Simulation summary

RPBE//rev-vdW-DF2 run on Rh(acac)(CO)2 on Zn-covered Rh(111) at 15.9 Zn per nm², 1.57 nm² cell, acac: acetylacetonate (remark: the same calculation in rev-vdW-DF2 missed its lab check on clean surfaces; it binds differently on the clean surface) finished: ΔE_ads relative to the clean surface (positive = weaker adsorption) = 1.13 eV
RPBE//rev-vdW-DF2 run on MoO2Br2 adsorbed on O-precovered Mo(321) with 10.8 O atoms per nm², surface cell area 1.11 nm² (remark: the same calculation in rev-vdW-DF2 missed its lab check on clean surfaces; the layer rearranges into a higher form than its reference, and a lower one may exist; an adsorbed state may be short-lived; it may split as it lands) finished: ΔE_ads relative to the clean surface (positive = weaker adsorption) = 3.35 eV
RPBE//rev-vdW-DF2 run on CH3CH2O adsorbed on Ir(111) precovered with 1.9 hfac per nm², 1.61 nm² cell, hfac: hexafluoroacetylacetonate (remark: the same calculation in rev-vdW-DF2 missed its lab check on clean surfaces; the clean surface's cell may differ in width) finished: ΔE_ads relative to the clean surface (positive = weaker adsorption) = 0.36 eV
RPBE//rev-vdW-DF2 run on HCOOH adsorbed on Ru(10-15) precovered with 8.9 CO per nm², 1.35 nm² cell (remark: the same calculation in rev-vdW-DF2 missed its lab check on clean surfaces; the layer rearranges into a higher form than its reference, and a lower one may exist; an adsorbed state may be short-lived; the search may have missed a lower arrangement of the layer) finished: ΔE_ads relative to the clean surface (positive = weaker adsorption) = 0.90 eV